{"compound": "trigonal NaIrTe2", "space_group": "P-3m1", "method": "r²SCAN", "electron band mass [m0]": 0.26}